DFT results

MgZnO<sub>2</sub> (11-20) (P3m1), 6.5 Å thick
functional: HSE06@PBE
ionisation energy: 7.25 eV

tungsten disulfide, two-dimensional crystal
functional: DFT-PBE
ionisation energy: 5.69 eV

SrSnS<sub>3</sub> (010) (Pnma), 5.8 Å thick
functional: DFT-PBE
ionisation energy: 6.13 eV

Cd2AsPO6, sheet
functional: rSCAN
remark: doubtful
ionisation energy: 7.79 eV

Sn<sub>2</sub>SbBr (11-20) (P-6m2), 4.3 Å thick
functional: DFT-PBEsol
ionisation energy: 4.51 eV

lithium zinc nitride, film with its surfaces parallel to the (110) planes, thickness ~10 Å, In replacing the outermost Li atoms
functional: rVV10
ionisation energy: 4.33 eV

MoSSe (P6<sub>3</sub>mc), two-dimensional crystal, 1L
functional: DFT (LDA)
remark: doubtful
ionisation energy: 5.53 eV

half-Heusler ScNiSb (110), 14.9 Å thick
functional: DFT-r2SCAN
ionisation energy: 3.90 eV

zirconia, film with its surfaces parallel to the (100) planes, thickness ~10 Å, Se replacing the outermost O atoms
functional: HSE06@PBE
ionisation energy: 6.17 eV

Si3H, sheet
functional: DFT-PBEsol
ionisation energy: 4.58 eV

BaSrO<sub>2</sub> (110) (P4/mmm), 10.7 Å thick
functional: DFT-PBEsol
ionisation energy: 3.07 eV

GeSc2SeTe3 (Imm2), (010) surface, 11.6 Å film
functional: DFT-r2SCAN
ionisation energy: 4.71 eV

GaS (R-3m), sheet, 3 layers
functional: DFT (LDA)
ionisation energy: 5.84 eV
lab value: GaS (P63/mmc): ionisation energy 6.5 eV

AuCuIn<sub>2</sub>O<sub>4</sub> (010) (C2/m), 8.3 Å thick
functional: PBE+D3(BJ)
ionisation energy: 4.50 eV

Al2TeSe (R3m), sheet, 1 layer
functional: PBE+D3(BJ)
remark: doubtful
ionisation energy: 5.17 eV

BaPbSn2S4 (C2/m), (010) surface, 6.3 Å film
functional: DFT-PBEsol
ionisation energy: 3.90 eV